When CsTlInNbTe4 in I222 is calculated with DFT (LDA) (remark: doubtful: it includes the strain energy of another functional's geometry), the mixing energy relative to CsTl2NbTe4 and CsIn2NbTe4 in the I-42m structure is -2.969 meV per atom.